First-principles data

[RPBE] Au4In7Bi (Amm2, orthorhombic), +2.4% biaxial strain in the (100) plane, other dimensions held: DOS within ~0.4 eV of EF = 0.387 states/eV per atom, average in-plane normal stress (+ tensile, − compressive) = 2.218 GPa
[r2SCAN] TaMo5N6 (Cm, monoclinic): DOS within ~0.4 eV of EF = 0.500 states/eV per atom
[PBE] Hf3Al3C5 (P63/mmc, hexagonal): DOS within ~0.4 eV of EF = 0.079 states/eV per atom
[rev-vdW-DF2] TaRuSi (Ima2, orthorhombic): DOS within ~0.4 eV of EF = 0.687 states/eV per atom
[PBE] AuCuSn2 (P-3m1, trigonal): DOS within ~0.4 eV of EF = 0.327 states/eV per atom
[vdW-DF-cx] α-Ti3AlC2: DOS within ~0.4 eV of EF = 0.319 states/eV per atom
[rev-vdW-DF2] CuSn5O6 (P4mm, tetragonal), +2.4% biaxial strain in the (001) plane: DOS within ~0.4 eV of EF = 0.160 states/eV per atom, total energy per atom referenced to zero strain = 10.36 meV per atom, average in-plane normal stress (+ tensile, − compressive) = 3.997 GPa
[PBEsol] Cu2SSe (P3m1, trigonal), -1.5% biaxial strain in the (0001) plane: DOS within ~0.4 eV of EF = 0.322 states/eV per atom, total energy per atom referenced to zero strain = 4.419 meV per atom, average in-plane normal stress (+ tensile, − compressive) = -2.462 GPa
[revPBE] Mo6CaS8 (R-3, rhombohedral), -1.6% uniaxial strain along [0001] (remark: doubtful): DOS within ~0.4 eV of EF = 0.460 states/eV per atom
[r2SCAN] Mo3VS7Se (Cm), at 2 GPa (remark: doubtful): DOS within ~0.4 eV of EF = 0.240 states/eV per atom
[LAK] NbTi3O8 (P2/m, monoclinic) (remark: doubtful): DOS within ~0.4 eV of EF = 0.308 states/eV per atom
[PBE] MnFePtPd (P4mm, tetragonal): DOS within ~0.4 eV of EF = 0.837 states/eV per atom, maximum spin magnetic moment on a single atom = 3.826 μB